DFT results

Formula & Space group & System & Theory & Remark & Result \\
\hline
cubic In₂O₃ & - & V_O-V_O associate & HSE06 & - & Eb (energy released on pairing) for (V_O–V_O)⁴⁺ from V_O²⁺ + V_O²⁺ -1.18 eV; Eb (energy released on pairing) for (V_O–V_O)²⁺ from V_O⁺ + V_O⁺ 0.81 eV \\
monoclinic ZrO₂ & - & Ca_Zr-Nb_Zr associate & HSE06 & the host may rearrange around Ca_Zr–Nb_Zr(+1); the host may rearrange around Ca_Zr(0) & Eb (energy released on pairing) for (Ca_Zr–Nb_Zr)⁺ from Ca_Zr⁰ + Nb_Zr⁺ 0.20 eV \\
ferroelectric orthorhombic HfO₂ & - & Zr_Hf-Oᵢ associate & HSE06 & the host may rearrange around Zr_Hf–O_i(+2); the host may rearrange around O_i(+2) & Eb (energy released on pairing) for Fermi level at the host's own trapped hole's level -0.07 eV \\
wurtzite AlN & P6₃mc, hexagonal & Ca_Al-Ca_Al associate & r2SCAN & - & Eb (energy released on pairing) for (Ca_Al–Ca_Al)²⁺ from Ca_Al⁺ + Ca_Al⁺ -0.19 eV; Eb (energy released on pairing) for (Ca_Al–Ca_Al)⁺ from Ca_Al⁰ + Ca_Al⁺ 0.20 eV; Eb (energy released on pairing) for (Ca_Al–Ca_Al)⁰ from Ca_Al⁰ + Ca_Al⁰ 0.14 eV; Eb (energy released on pairing) for (Ca_Al–Ca_Al)⁻ from Ca_Al⁻ + Ca_Al⁰ 0.14 eV; Eb (energy released on pairing) for (Ca_Al–Ca_Al)²⁻ from Ca_Al⁻ + Ca_Al⁻ -0.64 eV \\
ZrHfO₄ & Pc, monoclinic & Ta_Hf-Y_Hf associate, ordered alloy phase & PBE0 & some electrons of Ta_Hf–Y_Hf(-5) may be the host's own; Ta_Hf–Y_Hf(-5) may not be converged; some electrons of Ta_Hf(-4) may be the host's own & Eb (energy released on pairing) for (Ta_Hf–Y_Hf)⁵⁻ from Ta_Hf⁴⁻ + Y_Hf⁻ -0.37 eV \\
α-Al2O3 & R-3c & La on Al's site next to Mg on Al's site & r2SCAN & - & Eb (energy released on pairing) for (La_Al–Mg_Al)²⁺ from La_Al²⁺ + Mg_Al⁰ 0.42 eV; Eb (energy released on pairing) for (La_Al–Mg_Al)⁰ from La_Al⁺ + Mg_Al⁻ 0.71 eV; Eb (energy released on pairing) for (La_Al–Mg_Al)⁻ from La_Al⁰ + Mg_Al⁻ 0.08 eV \\
anatase TiO₂ & - & Nb_Ti-Hᵢ associate & HSE06 & - & Eb (energy released on pairing) for Fermi level at the host's own trapped hole's level -0.15 eV; Eb (energy released on pairing) for Fermi energy at mid-gap -0.15 eV; Eb (energy released on pairing) for Fermi energy at the conduction band edge -0.15 eV; Eb (energy released on pairing) for neutral pair from neutral constituents -0.15 eV \\
zincblende GaP & - & N_P-O_P associate & r2SCAN & - & Eb (energy released on pairing) for (N_P–O_P)⁺ from N_P⁰ + O_P⁺ 0.17 eV; Eb (energy released on pairing) for (N_P–O_P)⁰ from N_P⁰ + O_P⁰ 0.25 eV; Eb (energy released on pairing) for (N_P–O_P)⁻ from N_P⁰ + O_P⁻ 0.33 eV \\